Simulation summary

| compound | space group | case | functional | result |
|---|---|---|---|---|
| cubic GaN | - | +1.5% uniaxial strain along [111], other dimensions held | Stillinger-Weber (force field) | strain energy per atom 2.963 meV per atom; σ (uniaxial, tension positive) 5.490 GPa |
| AlGa2N3 | Imm2 | +1% biaxial strain in the (001) plane | rev-vdW-DF2 | strain energy per atom 1.671 meV per atom; average in-plane stress (σ_xx + σ_yy)/2 (tensile > 0) 2.516 GPa |